CdHg4SeTe4 [R3m, #160] (+4.5% biaxial strain parallel to (11-20)) was studied in r2SCAN, where its strain energy equals 27.55 meV per atom and its avg. in-plane stress (+ = tension) equals 2.806 GPa.

Within PET-OMAD-S (machine-learned potential), Mg2GeO4 [Fd-3m] (-3% uniaxial strain along [001]) is found to have a strain energy of 6.126 meV per atom and a uniaxial stress (+ tensile, − compressive) of -6.368 GPa.

rocksalt InAs (uniaxially strained by -3% along [110]) was studied in GFN1-xTB (tight binding), where its strain energy equals -1.279 meV per atom and its uniaxial stress (+ tensile, − compressive) equals 0.354 GPa.

Within rVV10, Ag2ZrCl6 [R-3] (+2% biaxial strain in the (0001) plane) is found to have a strain energy of 2.289 meV per atom and an avg. in-plane stress (+ = tension) of 0.687 GPa.

Within GFN1-xTB (tight binding), Al6P5As [P-4m2, #115] (uniaxially strained by +0.8% along [001]) is found to have a strain energy of 0.276 meV per atom and a uniaxial stress (+ tensile, − compressive) of 0.516 GPa.

3R-MoSe2 (+2.4% biaxial (0001) strain at constant perpendicular cell length) was studied in r²SCAN+rVV10, where its strain energy equals 16.28 meV per atom and its avg. in-plane stress (+ = tension) equals 5.036 GPa.

Within r2SCAN, Li2O [Pnma] (-2.4% biaxial strain in the (001) plane) is found to have a strain energy of 5.629 meV per atom and an avg. in-plane stress (+ = tension) of -5.184 GPa.

ZnTeO4 [P2/c, #13] (+3.6% biaxial strain parallel to (010)) was studied in r²SCAN+D3(BJ)-ATM+SOC, where its strain energy equals 23.97 meV per atom and its avg. in-plane stress (+ = tension) equals 9.300 GPa.

Within r2SCAN, CsKPdGe2 [P-6m2, #187] (-1% biaxial strain parallel to (10-10)) is found to have a strain energy of 2.231 meV per atom and an avg. in-plane stress (+ = tension) of -0.860 GPa.

Within LDA, RuAl2 [Fddd, #70] (+0.5% biaxial strain parallel to (100)) is found to have a strain energy of 0.824 meV per atom and an avg. in-plane stress (+ = tension) of 2.030 GPa.

Within r2SCAN, RbK3Na4S4 [I4mm, #107] (under +5.4% shear between [100] and [001]) is found to have a strain energy of 2.905 meV per atom and a shear component of the stress tensor of 0.658 GPa.

Within LDA, ordered Si0.5Ge0.5 [P63mc, #186] (+1% biaxial (10-10) strain at constant perpendicular cell length) is found to have a strain energy of 2.754 meV per atom and an avg. in-plane stress (+ = tension) of 2.094 GPa.

HfO2 [Pmn21, #31] (under +1.12% shear between [100] and [010]) was studied in PBEsol, where its strain energy equals 0.397 meV per atom and its shear component of the stress tensor equals 1.029 GPa.

Within HSE06, Cu2HgGeSe2Te2 [Fmm2, #42] (+1.6% biaxial (010) strain at constant perpendicular cell length) is found to have a strain energy of 4.871 meV per atom and an avg. in-plane stress (+ = tension) of 1.797 GPa.

Within SevenNet-l3i5 (machine-learned potential), monoclinic BaBiO3 [C2/m, #12] (-1% biaxial strain parallel to (001)) is found to have a strain energy of 1.740 meV per atom and an avg. in-plane stress (+ = tension) of -1.626 GPa.

ordered Sc0.5Al0.5N [C2/m, #12] (uniaxially strained by +2% along [100]) was studied in PET-OMAD-S (machine-learned potential), where its strain energy equals 5.262 meV per atom and its uniaxial stress (+ tensile, − compressive) equals 8.603 GPa.

Within PBEsol, Fr2AgGaF6 [Fm-3m] (+1.5% biaxial strain in the (111) plane) is found to have a strain energy of 1.658 meV per atom and an avg. in-plane stress (+ = tension) of 1.001 GPa.

Within rigid-ion Morse (force field), MgNiO2 [I41/amd, #141] (-1% biaxial strain parallel to (001)) (remark: not the ground state) is found to have a strain energy of 2.158 meV per atom and an avg. in-plane stress (+ = tension) of -3.789 GPa.

SiO2 [C2] (-1.5% uniaxial strain along [100]) was studied in r2SCAN, where its strain energy equals 0.738 meV per atom and its uniaxial stress (+ tensile, − compressive) equals -0.904 GPa.

Within rVV10, Mg3AlGaSe6 [R3m, #160] (+3% uniaxial deformation along [1-100], cell otherwise fixed) is found to have a strain energy of 4.543 meV per atom and a uniaxial stress (+ tensile, − compressive) of 1.874 GPa.

Within PET-OMat-S (machine-learned potential), Sn6SiC [P3m1, #156] (-0.75% biaxial strain parallel to (0001)) is found to have a strain energy of 0.669 meV per atom and an avg. in-plane stress (+ = tension) of -0.498 GPa.

Within r2SCAN, NaGaAs [C2/m, #12] (-2% biaxial strain parallel to (001)) is found to have a strain energy of 4.726 meV per atom and an avg. in-plane stress (+ = tension) of -1.688 GPa.

Within PET-OMAD-S (machine-learned potential), MgCu2HfTe4 [I-42m] (-3% biaxial strain in the (001) plane) is found to have a strain energy of 7.213 meV per atom and an avg. in-plane stress (+ = tension) of -1.338 GPa.

Within r2SCAN, LaYTl2S4 [P2/m, #10] (+2.4% biaxial strain parallel to (001)) is found to have a strain energy of 8.527 meV per atom and an avg. in-plane stress (+ = tension) of 1.999 GPa.